With HISS, we obtain for Co on Si's site near the interface of pseudomorphic Si0.75Ge0.25 on Si(001) (2.1 Å into the Si0.75Ge0.25 from interface 1, at a site bonded to 4 Si, Fermi level at the VBM of Si0.75Ge0.25, against hcp Co and Si) (remark: one site in one model; a hybrid's energy for a metal is a doubtful reference; not checked against measurements) a formation energy of the defect with charge q = 0 of 2.25 eV, a formation energy of the defect with charge q = -1 of 2.66 eV and a formation energy of the defect with charge q = -2 of 3.46 eV.
Calculations on oxygen interstitial (O_i) in amorphous In-Zn oxide with In:Zn = 1:3 (site where the defect resides as a peroxide in charge state 0, first O coordinated by Zn (1.98, 2.00 Å), second O by Zn (1.99 Å) and In (2.14 Å), Fermi level at the conduction band minimum, relative to ½O$_{2}$) with HSE06 (relaxed in HSE06) (remark: a learned potential made the glass; not checked against measurements, and a related check on crystals missed; one site in one model) yield a formation energy at charge 0 of 0.80 eV.
Calculations on an O vacancy near the interface of SiO2 on the polar faces of Al0.25Ga0.75N (1.0 Å into the amorphous SiO2 from interface 1, the metal face, (0001), of Al0.25Ga0.75N against SiO2, at a site bonded to 1 Al + 1 Si, Fermi level at the VBM of Al0.25Ga0.75N, against O2 molecules) with r2SCAN (remark: one site in one model; not checked against measurements) yield a formation energy of the defect with charge q = +1 of 4.53 eV, a formation energy of the defect with charge q = 0 of 5.90 eV and a formation energy of the defect with charge q = -2 of 12.60 eV.
Calculations on near-interface H interstitial in the o-Hf$_{0.5}$Zr$_{0.5}$O$_{2}$(100)/a-Al$_{2}$O$_{3}$ stack (3.6 Å into the amorphous Al2O3 from interface 1, bonded to 1 O at charge +1, bonded to 2 Al at charge -1, Fermi level at the VBM of orthorhombic Hf0.5Zr0.5O2, against H2 molecules) with HSE06 (remark: one site in one model; not checked against measurements) yield a formation energy of the defect with charge q = 0 of 2.53 eV and a formation energy of the defect with charge q = -1 of 4.98 eV.
With HISS, we obtain for substitutional F at the O site in a-InGaZnO with In:Ga:Zn = 3:1:2 (site-averaged, Fermi level at the conduction band minimum (n-type limit), ½F$_{2}$ and ½O$_{2}$ references) (remark: a learned potential made the glass; not checked against measurements; some sites trap no further electrons) a formation energy at charge +1 of -0.77 eV.
Calculations on interstitial O near the interfaces of ZrO$_{2}$ on an interfacial SiO$_{2}$ layer on Si(001) (2.3 Å into the amorphous SiO2 from interface 3, the second interface of SiO2 with ZrO2, bonded to 1 O + 1 Si at charge 0, Fermi level at the VBM of Si, against O2 molecules) with r2SCAN (remark: one site in one model; not checked against measurements) yield a formation energy of the defect with charge q = 0 of 0.54 eV.
With r2SCAN+rVV10//rev-vdW-DF2, we obtain for NiCl* on Si-precovered Ni-terminated δ-Ni$_{2}$Si(100) (cell axes ordered b < a < c, 15.3 Si per nm²) (in-plane cell area 1.05 nm²) (remark: the same calculation in rev-vdW-DF2 missed its lab check on clean surfaces; a bond is so stretched that an adsorbate may be little more than its pieces) a formation energy relative to Ni(s), HCl(g) and H$_{2}$(g) of -1.52 eV and a shift in adsorption energy vs. the clean surface (positive if weaker) of -0.07 eV.
Calculations on adsorbed CH$_{2}$ on the Si-terminated (10-12) surface of NbSi$_{2}$ at a preadsorbed Si coverage of 11.7 atoms nm⁻² (in-plane cell area 1.53 nm²) with rev-vdW-DF2 (remark: this method missed its lab check on clean surfaces; the layer has a lower arrangement that the search missed) yield a formation energy relative to CH$_{4}$(g) and H$_{2}$(g) of 0.08 eV and a shift in adsorption energy vs. the clean surface (positive if weaker) of -0.36 eV.
Calculations on near-interface Ti_Si in SiO$_{2}$/4H-SiC (polar faces) (1.3 Å into the 4H-SiC from interface 2, the C face, (000-1), of 4H-SiC against SiO2, at a site bonded to 4 C, Fermi level at the VBM of 4H-SiC, against hcp Ti and Si) with r2SCAN (remark: one site in one model; includes a wider rearrangement of the stack; its depth differs with its charge; not checked against measurements) yield a formation energy of the defect with charge q = -2 of 5.53 eV.
With rev-vdW-DF2, we obtain for cyclo[CH2CH2CH2CH2CH2CH2CH2CH] adsorbed on Al/Cu-terminated η2-CuAl(001) (axes b < c < a) (remark: this method missed its lab check) a formation energy relative to CH$_{4}$(g) and H$_{2}$(g) of 5.11 eV.
With HSE06, we obtain for interstitial O in the SiO$_{2}$/Si(111) interface region (0.5 Å into the Si from interface 2, bonded to 2 Si at charge 0, Fermi level at the VBM of Si, against O2 molecules) (remark: one site in one model; not checked against measurements) a formation energy of the defect with charge q = 0 of -3.15 eV.
Calculations on O interstitial near the amorphous HfO$_{2}$/amorphous InGa$_{3}$Zn$_{2}$O$_{8}$ interface (0.1 Å into the amorphous HfO2 from interface 2, bonded to 1 Hf + 2 O at charge +2, bonded to 2 Hf + 1 In at charge -2, Fermi level at the VBM of amorphous InGa3Zn2O8, against O2 molecules) with r2SCAN (remark: one site in one model; not checked against measurements) yield a formation energy of the defect with charge q = +1 of 0.67 eV, a formation energy of the defect with charge q = 0 of 0.44 eV and a formation energy of the defect with charge q = -1 of 1.54 eV.
Calculations on a vacant Si site near the interface between a pseudomorphic Si$_{0.5}$Ge$_{0.5}$ layer and its Si(001) substrate (4.8 Å into the Si from interface 1, at a site bonded to 4 Si, Fermi level at the VBM of Si0.5Ge0.5, against Si) with r2SCAN (remark: one site in one model; a nearby site is lower; a lower state of another sort isn't counted; not checked against measurements) yield a formation energy of the defect with charge q = +2 of 4.82 eV.
With HISS, we obtain for Si_Al near the a-Al$_{2}$O$_{3}$/a-InGaZn$_{4}$O$_{7}$ interface (0.8 Å into the amorphous Al2O3 from interface 1, at a site bonded to 4 O, Fermi level at the VBM of amorphous InGaZn4O7, against Si and fcc Al) (remark: one site in one model; a hybrid's energy for a metal is a doubtful reference; not checked against measurements) a formation energy of the defect with charge q = +1 of -2.40 eV.
Calculations on interstitial Cl in amorphous InGaZnO4 (cooled at 270 K/ps) (at a site where it rests at charge -1 as a chloride ion, with Cl bonded to Zn at 2.38 Å, Zn at 2.40 Å, In at 2.75 Å, Fermi level at the conduction band minimum, against ½Cl2) with r2SCAN (remark: a learned potential made the glass; not checked against measurements; one site in one model) yield a formation energy at charge -1 of -1.06 eV.
Calculations on the RuCl adsorbate on the Al/Ru-terminated RuAl(110) facet with RPBE//rev-vdW-DF2 (remark: the same calculation in rev-vdW-DF2 missed its lab check) yield a formation energy relative to Ru(s), HCl(g) and H$_{2}$(g) of -0.04 eV.